triclinic C6H8B2O4 in P-1, +1.2% biaxial strain in the (010) plane
functional: r²SCAN+D4
conduction-band effective mass: 1.68 m_0

1T-PtS2 in P-3m1, +4.5% shear strain between [11-20] and [0001]
functional: TASK
remark: doubtful
conduction-band effective mass: 0.34 m_0

trigonal YGeTaO6 in P-31c
functional: PBEsol
conduction-band effective mass: 0.99 m_0

Ag4HF3 in Pm-3m
functional: r2SCAN
conduction-band effective mass: 0.46 m_0

Sc4Se3Te3 in R-3m, -0.75% biaxial strain in the (0001) plane
functional: r²SCAN+D3(BJ)
conduction-band effective mass: 0.56 m_0

orthorhombic N2O in Pnma, at 6 GPa
functional: HSE06+D3
conduction-band effective mass: 1.60 m_0

dehydroxylated pyrophyllite (Al2Si4O11) in P-1
functional: r²SCAN+D3(BJ)
conduction-band effective mass: 0.51 m_0

36H-SiC, +2.25% shear strain between [0001] and [11-20]
functional: PBEsol
conduction-band effective mass: 0.51 m_0
experimental value: unstrained SiC (α, wurtzite, P63mc): electron mass 0.6 m_e